Simulation summary

B2GP-PLYP-D3(BJ)//ωB97X-D3(BJ) run on gas-phase ion-pair formation e⁻ + InH2(NMe2) → InH2⁻ + NMe2⁺ (rearranged) + e⁻ (remark: not checked against measurements) finished: thermochemical threshold Eth(0 K) = 7.19 eV
r²SCAN + T-matrix and Boltzmann transport run on 3C-SiC (F-43m), Au on C's site, charge +2, 1 unpaired electron, no free-carrier scattering, 1e20 defects/cm³ (remark: this method missed its lab check on dopants that give free carriers; leaves out scattering by the defect's spin or reorientation; may not be converged in the phonon mesh; rough, as its electronic state depends on the k-points; its structure depends on the supercell's size) finished: lattice thermal conductivity κL at 300 K in the mass-only approximation for defect scattering = 164 W m-1 K-1
RPBE//r²SCAN+rVV10 run on clean m-ZrO2 (001) surface, etch step *ZrBr + HBr(g) → *ZrBr-Br + H (on 1 O), where Br is shared with Zr (HBr splitting its H-Br bond; once the site has reacted with 1 HBr), supercell cross-section 1.07 nm² (remark: not checked against measurements; the surface is metastable, as it has a lower form) finished: reactant adsorption energy (negative if bound) = 0.11 eV, product energy minus the sum of the isolated reactant energies = -0.29 eV
harmonic transition-state theory on optB88-vdW//rev-vdW-DF2 run on dissociation of adsorbed Ir(CH2CHCH2) into adsorbed Ir(CH2CCH2) and H on N-precovered Ir(111) (5.8 N atoms per nm²), cell cross-section 1.03 nm^2 (remark: the same calculation in rev-vdW-DF2 missed its lab check on clean surfaces' barriers; the barrier may be too low, as DFT didn't follow the whole path; DFT didn't follow the whole path) finished: log10 k_fwd (s⁻¹) at 200 °C = -1.9, log10 k_fwd (s⁻¹) at 300 °C = 0.9, log10 k_fwd (s⁻¹) at 400 °C = 2.9, log10 of the reverse rate constant in s⁻¹ at 300 °C, per site at unit coverages = 8.6
HSE06 ΔSCF on r²SCAN geometries run on a-In–Ga–Zn–O with cation ratio In:Ga:Zn = 3:2:1, O atom (neighbours Ga at 1.86 Å (which has 4 O), Ga at 1.93 Å (5 O), In at 2.28 Å (6 O), In at 2.37 Å (6 O)), defect-free, melt-quenched sample 8 (remark: not checked against measurements; a learned potential made the glass) finished: ΔBE(O 1s) relative to the O mean in the defect-free film = 0.44 eV
r²SCAN+rVV10 run on a-SiO2 with 4.1 surface OH sites per nm², band of the Si-O stretch of OH bonded to Si (mixed with the bend of OH bonded to Si; Si-O stretch of O bonded to Hf and Si; the higher in wavenumber of 2 such; 2 modes per cell) at the reacting site before the step O-H* + (O)2Hf(C5H5)(NMe2)* → (O)3Hf(C5H5)* + HNMe2 (earlier: HfCp(NMe2)3 binds at O-H and loses NMe2 as HNMe2, then the grafted group loses NMe2 as HNMe2 to another O-H), supercell cross-section 1.5 nm² (remark: one small patch, and a learned potential made the glass) finished: average length of the bonds undergoing the stretching vibration = 1.602 Å, bond-parallel Cartesian force constant k∥ between the two bonded atoms = 30.7 eV/Å², contribution of the assigned motion to the band = 36 %
DFT-HSE06 run on rutile TiO2, H–Al complex (H_{i}–Al_{Ti}), charge +1, spin 1/2, about C1 symmetry, nucleus: Al with 6 O at 1.87 to 1.96 Å, part of the defect, 1.94 Å from the atom with the most spin (remark: the isotropic part lacks core polarization) finished: a_iso(²⁷Al) = -19.6 MHz, ²⁷Al dipolar hyperfine coupling b (A∥ = a_iso + 2b) = 1.06 MHz
HISS run on oxygen interstitial close to the amorphous HfO2/amorphous In3GaZn2O8 interface, 4.3 Å from interface 2 inside amorphous In3GaZn2O8, coordinated by 1 In + 2 O in the +2 charge state and by 3 In + 1 Zn in the -2 state (remark: one site in one model; a metastable level in HSE06; includes a wider rearrangement of the stack; not converged with the cell's size; the same calculation in HSE06 missed its lab check) finished: thermodynamic transition level ε(-1/-2) relative to the valence band maximum of amorphous In3GaZn2O8 = 1.29 eV
HSE06 ΔSCF on r²SCAN+rVV10 geometries run on β-Si3N4(0001) (6.0 NH2/nm², 6.0 NH/nm²), N atom (in C4H13N2Si; bonded to 2 H and Si) of the adsorbed product of the step N-SiH2(NEt2)* + NH2 → N-SiH(NH2)(NEt2)* + H (earlier: SiH2(NEt2)2 binds at N-H and loses NEt2 as HNEt2), adsorbate coverage of 0.67 per nm² (remark: its lab check passed, but had no case like this; the product may have lower forms) finished: EB(N 1s) (adsorbate-free surface E_vac = 0, calibrated to one experimental line) = 402.72 eV, N 1s core-level shift with respect to the substrate line = 2.28 eV
DFT-r2SCAN run on Pd2Si (P-62m), Ni on Si's site, the lowest of the inequivalent sites, rich limits set by the pure elements or spontaneous vacancies, ignoring other compounds (remark: not checked against measurements) finished: solution energy of Ni under Pd-rich conditions, relative to bulk Ni = -0.07 eV, solution energy of Ni under Si-rich conditions, relative to bulk Ni = 2.01 eV
r²SCAN+rVV10 run on pristine amorphous HfO2 surface, ligand transfer O* + BBr3 → O-BBr2* + Br*, which hands Br to a top Hf atom (originally bonded to 5 O), 1.19 nm^2 surface supercell (remark: one patch of a glass that a learned potential made) finished: ΔZPE of adsorption before reaction = 0.03 eV, ΔE_ZPE for the reaction, from isolated reactants to product = 0.05 eV
a collision-limit estimate on PBE0-D3(BJ) run on gas-phase reaction GaMe(NMe2)2 → GaMe(NMe2) + NMe2 (remark: not checked against measurements) finished: log10(k∞,max/s⁻¹) at 200 °C = -12.9